{"compound": "gas-phase reaction AsH2(NH2) → AsH2 + NH2", "method": "PBE0-D3(BJ)", "remark": "not checked against measurements", "bond strength as the dissociation enthalpy at T = 298 K [kJ mol⁻¹]": 263.3, "ΔS of reaction at T = 298 K and p = 1 bar [J/(mol K)]": 147}
{"compound": "the gas-phase reaction Zr(OMe)3(OiPr) → Zr(OMe)2(OiPr) + OMe", "method": "CCSD(T)//PBE0-D3(BJ)", "remark": "not checked against measurements", "bond strength as the dissociation enthalpy at T = 298 K [kJ mol⁻¹]": 472.7}
{"compound": "gas-phase reaction SnH3(OiPr) → SnH3 + OiPr", "method": "r2SCAN-D4//PBE0-D3(BJ)", "remark": "not checked against measurements", "bond strength as the dissociation enthalpy at T = 298 K [kJ mol⁻¹]": 304.1}
{"compound": "the gas-phase reaction Sn(vinyl)4 → Sn(vinyl)3 + vinyl", "method": "r2SCAN-D4//PBE0-D3(BJ)", "remark": "not checked against measurements", "bond strength as the dissociation enthalpy at T = 298 K [kJ mol⁻¹]": 285.1}